First-principles data

| Compound | Case | Functional | Remark | Result |
|---|---|---|---|---|
| hybrid organosilica glass (SiCOH) with CH2 substituted for one in four bridging oxygens (simulation cell Si32C16O48H32) | one CH4 molecule, transition state at the bottleneck of one cell, ring of 8 Si, 3 C and 5 O atoms, centered 1.76 Å from the nearest atom of the unperturbed glass, shortest contact H–H 1.90 Å | r²SCAN+rVV10 | the glass is a bond-switching model | harmonic wavenumber of the guest with the glass held still (highest mode) 3290 cm-1; harmonic wavenumber of the guest with the glass held still (2nd highest mode) 3160 cm-1; harmonic wavenumber of the guest with the glass held still (3rd highest mode) 3130 cm-1; harmonic wavenumber of the guest with the glass held still (4th highest mode) 3020 cm-1; harmonic wavenumber of the guest with the glass held still (5th highest mode) 1550 cm-1; harmonic wavenumber of the guest with the glass held still (6th highest mode) 1550 cm-1 |
| non-crystalline SiOCN with 11 atom % H (represented by Si40O40N18C10H14) | one triplet O2 molecule, at rest in the lowest-energy site of one cell, centered 2.8 Å from the nearest atom of the pristine glass, shortest contact O–H 2.66 Å | r²SCAN+rVV10 | the glass is a bond-switching model; the search can miss sites where the gas takes an electron or reacts | harmonic wavenumber of the guest with the glass held still (highest mode) 1630 cm-1; harmonic wavenumber of the guest with the glass held still (2nd highest mode) 80 cm-1; harmonic wavenumber of the guest with the glass held still (3rd highest mode) 80 cm-1; harmonic wavenumber of the guest with the glass held still (4th highest mode) 70 cm-1; harmonic wavenumber of the guest with the glass held still (5th highest mode) 50 cm-1 |
| hydrogenated amorphous silicon carbide (SiC:H) with 42% H (modelled as Si40C44H60) | one He atom, at one cell's bottleneck, centred 1.22 Å from the nearest atom of the undisturbed glass, closest contact He to H 2.04 Å, at the transition state | r²SCAN+rVV10 | the glass is a bond-switching model | harmonic wavenumber of the guest with the glass held still (highest mode) 360 cm-1; harmonic wavenumber of the guest with the glass held still (2nd highest mode) 290 cm-1 |
| glassy SiO2 | one NO molecule, saddle-point configuration at one amorphous cell's Si7O7 ring bottleneck, nearest atom 2.07 Å from the center in the gas-free matrix, minimum penetrant–matrix distance N–O 2.58 Å | r²SCAN+rVV10 | a learned potential made the glass; the search can miss sites where the gas takes an electron or reacts | harmonic wavenumber of the guest with the glass held still (highest mode) 1960 cm-1; harmonic wavenumber of the guest with the glass held still (2nd highest mode) 250 cm-1; harmonic wavenumber of the guest with the glass held still (3rd highest mode) 210 cm-1; harmonic wavenumber of the guest with the glass held still (4th highest mode) 170 cm-1; harmonic wavenumber of the guest with the glass held still (5th highest mode) 130 cm-1 |
| glassy GeS2 | one He atom, at the top of the barrier in one periodic cell's bottleneck, closest contact 2.69 Å between He of the gas and S of the glass, opening centred 2.49 Å from the nearest atom of the undisturbed structure | r²SCAN+rVV10 | a learned potential made the glass | harmonic wavenumber of the guest with the glass held still (highest mode) 370 cm-1; harmonic wavenumber of the guest with the glass held still (2nd highest mode) 260 cm-1 |
| amorphous sp²-bonded BN | one N2 molecule, at one cell's lowest site, centred 3.06 Å from the nearest atom of the undisturbed glass, closest contact N to N 3.09 Å, at rest | r²SCAN+rVV10 | the glass is a bond-switching model; for the intact gas, which may also react with the glass | harmonic wavenumber of the guest with the glass held still (highest mode) 2470 cm-1; harmonic wavenumber of the guest with the glass held still (2nd highest mode) 160 cm-1; harmonic wavenumber of the guest with the glass held still (3rd highest mode) 140 cm-1; harmonic wavenumber of the guest with the glass held still (4th highest mode) 100 cm-1; harmonic wavenumber of the guest with the glass held still (5th highest mode) 50 cm-1; harmonic wavenumber of the guest with the glass held still (6th highest mode) 40 cm-1 |
| glassy Ta2O5 | one Ar atom, at the top of the barrier in one periodic cell's bottleneck, closest contact 2.64 Å between Ar of the gas and O of the glass, opening centred 1.24 Å from the nearest atom of the undisturbed structure | r²SCAN+rVV10 | a learned potential made the glass; bonds of the glass change; one of the path's saddles is unconfirmed, so the barrier may be too low | harmonic wavenumber of the guest with the glass held still (highest mode) 260 cm-1; harmonic wavenumber of the guest with the glass held still (2nd highest mode) 200 cm-1 |
| PSG with a 1:8 P:Si atomic ratio (modeled as Si32P4O74) | one Ar atom, transition state at the bottleneck of one cell, in a ring of 11 Si, 1 P and 12 O atoms, centered 2.11 Å from the nearest atom of the unperturbed glass, shortest contact Ar–O 2.59 Å | r²SCAN+rVV10 | the glass is a bond-switching model | harmonic wavenumber of the guest with the glass held still (highest mode) 230 cm-1; harmonic wavenumber of the guest with the glass held still (2nd highest mode) 130 cm-1 |
| C96H54 model of a-C:H at 36 at% H | one HCl molecule, saddle point at one cell's diffusion bottleneck, centred 1.69 Å from the closest atom of the pristine glass, with a shortest contact of 2.07 Å (H–H) | r²SCAN+rVV10 | the glass is a bond-switching model; for the intact gas, which may also react with the glass | harmonic wavenumber of the guest with the glass held still (highest mode) 2620 cm-1; harmonic wavenumber of the guest with the glass held still (2nd highest mode) 560 cm-1; harmonic wavenumber of the guest with the glass held still (3rd highest mode) 450 cm-1; harmonic wavenumber of the guest with the glass held still (4th highest mode) 320 cm-1; harmonic wavenumber of the guest with the glass held still (5th highest mode) 150 cm-1 |
| borophosphosilicate glass with three B and two P to 14 Si (modelled as Si28B6P4O75) | one Ar atom, at one cell's lowest site, centred 3.01 Å from the nearest atom of the undisturbed glass, closest contact Ar to O 3.09 Å, at rest | r²SCAN+rVV10 | the glass is a bond-switching model | harmonic wavenumber of the guest with the glass held still (highest mode) 90 cm-1; harmonic wavenumber of the guest with the glass held still (2nd highest mode) 60 cm-1; harmonic wavenumber of the guest with the glass held still (3rd highest mode) 30 cm-1 |
| amorphous Si4O5N2 | one NH3 molecule, at one cell's lowest site, centred 2.43 Å from the nearest atom of the undisturbed glass, closest contact N to Si 1.84 Å, at rest | r²SCAN+rVV10 | a learned potential made the glass; bonds of the glass change | harmonic wavenumber of the guest with the glass held still (highest mode) 3420 cm-1; harmonic wavenumber of the guest with the glass held still (2nd highest mode) 3370 cm-1; harmonic wavenumber of the guest with the glass held still (3rd highest mode) 3290 cm-1; harmonic wavenumber of the guest with the glass held still (4th highest mode) 1610 cm-1; harmonic wavenumber of the guest with the glass held still (5th highest mode) 1590 cm-1; harmonic wavenumber of the guest with the glass held still (6th highest mode) 1370 cm-1 |
| fluorosilicate glass (SiOF) with 7% F (modelled as Si36F8O68) | one Ne atom, at one cell's bottleneck, centred 2.44 Å from the nearest atom of the undisturbed glass, closest contact Ne to F 2.61 Å, at the transition state | r²SCAN+rVV10 | the glass is a bond-switching model; the top is approximate, as no saddle converged | harmonic wavenumber of the guest with the glass held still (highest mode) 180 cm-1; harmonic wavenumber of the guest with the glass held still (2nd highest mode) 100 cm-1 |
| amorphous Ga2O3 | one He atom, at one cell's bottleneck, in a ring of 5 Ga and 5 O atoms, centred 1.7 Å from the nearest atom of the undisturbed glass, closest contact He to O 1.98 Å, at the transition state | r²SCAN+rVV10 | a learned potential made the glass | harmonic wavenumber of the guest with the glass held still (highest mode) 780 cm-1; harmonic wavenumber of the guest with the glass held still (2nd highest mode) 430 cm-1 |
| porous organosilicate glass (SiCOH) with a CH3:Si ratio of 2:3 (Si27C18O45H54 model) | one H2O molecule, at rest in the lowest-energy site of one cell, centered 2.69 Å from the nearest atom of the pristine glass, shortest contact H–O 1.99 Å | r²SCAN+rVV10 | the glass is a bond-switching model | harmonic wavenumber of the guest with the glass held still (7th highest mode) 140 cm-1; harmonic wavenumber of the guest with the glass held still (8th highest mode) 120 cm-1 |
| BSG oxide with a 4:15 B-to-Si atomic ratio (simulation cell Si30B8O72) | one Ar atom, at rest in the lowest-energy site of one cell, centered 3.39 Å from the nearest atom of the pristine glass, shortest contact Ar–O 3.41 Å | r²SCAN+rVV10 | the glass is a bond-switching model | harmonic wavenumber of the guest with the glass held still (highest mode) 30 cm-1 |
| a-SiCN:H with 21 at.% H (modeled as Si46N32C26H28) | one N2 molecule, at rest in the lowest-energy site of one cell, centered 2.14 Å from the nearest atom of the pristine glass, shortest contact N–H 2.34 Å | r²SCAN+rVV10 | the glass is a bond-switching model; bonds of the glass change; for the intact gas, which may also react with the glass | harmonic wavenumber of the guest with the glass held still (highest mode) 2470 cm-1; harmonic wavenumber of the guest with the glass held still (2nd highest mode) 150 cm-1; harmonic wavenumber of the guest with the glass held still (3rd highest mode) 130 cm-1; harmonic wavenumber of the guest with the glass held still (4th highest mode) 120 cm-1; harmonic wavenumber of the guest with the glass held still (5th highest mode) 90 cm-1; harmonic wavenumber of the guest with the glass held still (6th highest mode) 80 cm-1 |